Simulation summary

We ran GGA-PBE on ordered AlP0.6As0.4 (#44) and found that its cell parameter a is 3.958 Å, its unit-cell parameter b is 19.78 Å, its lattice parameter c is 5.592 Å, its density is 2.865 g cm⁻³, its mean NN distance is 2.404 Å and its minimum distance between any two atoms is 2.387 Å.

When an isolated sheet of Al5GaS2Se4 is calculated with GGA-PBE (remark: doubtful), the ionization potential (IP) is 6.06 eV.

We ran GGA-PBEsol on diiron carbide (Fe2C) (#58) and found that its average volume per atom is 9.1 Å³ per atom.

When BrCl4Na4Tl (#12) is calculated with PET-MAD-S 1.6 (machine-learned potential), the average volume per atom is 24.9 Å³ per atom.

When oxygen on the nitrogen site (O_N) (next to 1 Ge and 2 Si) in ordered Ge0.5Si2.5N4 (#82) (site fraction 1/16) is calculated with LDA (remark: doubtful: it includes the strain energy of another functional's geometry), the energy of substitution is -0.03 eV.

We ran HSE on an As2Ga2InSb(11-20) slab (#156) (slab thickness = 6.4 Å) and found that its electron affinity χ is 4.35 eV.

When Hf2TaNbC4 (P4/mmm) is calculated with PET-MAD-S 1.6 (machine-learned potential), the lowest optical phonon frequency at Γ (imaginary shown as negative) is 93.63 cm^-1.

When GeN3NaSi (#8) is calculated with GGA-PBE, the CBM effective mass is 0.37 m_0.

When ordered CsCdI2.5Br0.5 (#139) is calculated with MACE-MPA-0 (machine-learned potential), the arithmetic mean of the Voigt and Reuss shear moduli is 8.48 GPa, the Young's modulus (Voigt–Reuss–Hill average) is 22.26 GPa, the highest Γ-point phonon frequency of the simulation cell is 133.7 cm^-1, the Hill-averaged Poisson ratio is 0.313, the polycrystalline longitudinal elastic wave velocity vl is 2.586 km s⁻¹ and the S-wave velocity of the polycrystalline material is 1.349 km s⁻¹.

When Pb2CGe (R3m) is calculated with GGA-PBE, the E_form is 0.97 eV per atom.

When the (111) surface of FeCo3 (Pm-3m) (8.0 Å film) is calculated with LDA, the density of states N(E) averaged over approximately EF ± 0.2 eV is 1.057 states/eV per atom, the spin polarization near EF is -69.26 % and the maximum site-projected spin moment is 2.722 μ_B.

We ran GGA-PBEsol on an AlGaN6Sc4(010) slab (#12) (slab thickness = 13.8 Å) and found that its electron affinity χ is 2.79 eV.

When a Cs5Sb3Sr2(100) slab (#139) (slab thickness = 11.7 Å) is calculated with AM05, the ionization potential (IP) is 1.29 eV.

We ran LDA on CrP2Se8V (#5) and found that its total magnetic moment per atom is 0.40 μB per atom.

We ran PET-MAD-S 1.6+D3(BJ) (machine-learned potential) on an isolated sheet of Ga6S2Se3Te (#8) (number of layers: 3) and found that its cleavage energy Ecl is 0.30 J/m².

We ran MACE-MPA-0 (machine-learned potential) on O9RuSr3TiZr (#156) and found that its θD^el is 520.0 K.

When an isolated sheet of C2FeN2Te2 (#12) (1 monolayer) is calculated with HSE, the electron affinity χ is 2.72 eV.

We ran r²SCAN on an isolated sheet of MoReS4 and found that its theoretical bandgap energy is 0.00 eV.

When substitutional potassium on the rubidium site in rhombohedral RbLuSe2 (No. 166) (1 in 7) is calculated with HSEsol, the theoretical width of the largest electronic gap close to EF is 2.891 eV and the theoretical occupied-unoccupied gap is 2.891 eV.

When a slab cut parallel to the (001) plane of niobium carbide (NbC) (approximately 9 Å thick) is calculated with LDA, the workfunction is 3.90 eV.

We ran optB88-vdW on an isolated sheet of 4H-niobium diselenide (#187) (number of layers: 5) and found that its density of states N(E) averaged over approximately EF ± 0.2 eV is 0.888 states/eV per atom.

When a neutral iron vacancy (V_Fe) in tetrataenite (FeNi) (supercell size: 32 atoms) is calculated with r²SCAN, the density of states N(E) averaged over approximately EF ± 0.4 eV is 0.648 states/eV per atom, the spin polarization near EF is -59.93 %, the total spin moment per cell is 54.63 μ_B and the maximum site-projected spin moment is 3.099 μ_B.

When lithium tantalate (LiTaO3) (#12) is calculated with GGA-PBE, the E_form is -2.67 eV per atom. When LiTaO3 (hexagonal, R3c) is measured, the formation enthalpy is -1419.2 kJ/mol (298 K).

When a H4K2Pt(100) slab (#139) (slab thickness = 8.5 Å) is calculated with HSE06@PBE, the theoretical smallest direct gap is 3.949 eV.